DFT results

With r2SCAN+U, we obtain for KMnCl<sub>3</sub> (potassium manganese chloride) in Pnma a net moment of 0.0 μB per atom. Calculations on YbCrF<sub>6</sub> (ytterbium chromium fluoride) in R-3 with r2SCAN+U yield a net moment of 0.2 μB per atom. Calculations on NiCoTe<sub>2</sub> (nickel cobalt telluride) in Ibam with r2SCAN+rVV10 yield a net moment of 0.0 μB per atom. With r2SCAN, we obtain for Rb<sub>5</sub>Pu<sub>3</sub>O<sub>12</sub> (rubidium plutonium oxide) in P-62m a net moment of 0.2 μB per atom. Calculations on Be<sub>3</sub>Mn<sub>4</sub>Si<sub>3</sub>O<sub>12</sub>Se in P-43n with r2SCAN+U yield a net moment of 0.0 μB per atom. In the lab, UNiGa (P-62m) shows a saturation moment per atom of 0.433 μB (single crystal, along c). Calculations on the U-Ni-Ga compound UNiGa in P-62m with r2SCAN yield a net moment of 0.0 μB per atom. With r2SCAN, we obtain for Bi<sub>3</sub>O<sub>2</sub>(AsO<sub>4</sub>)<sub>2</sub> in P-1 a net moment of 0.0 μB per atom. With r2SCAN, we obtain for the V-Ni-Pt compound V<sub>3</sub>Ni<sub>4</sub>Pt<sub>4</sub> in Immm a net moment of 0.1 μB per atom. With r2SCAN, we obtain for Ca<sub>2</sub>PtPuO<sub>6</sub> (calcium platinum plutonium oxide) in C2/m a net moment of 0.0 μB per atom. Calculations on Ti2AgAl in P4/mmm with r2SCAN yield a net moment of 0.0 μB per atom. Calculations on Hf4Mn3Ru in P4/mmm with r2SCAN yield a net moment of 0.3 μB per atom. Calculations on LaEuZr<sub>2</sub>O<sub>7</sub> (lanthanum europium zirconium oxide) in Imma with r2SCAN yield a net moment of 0.5 μB per atom.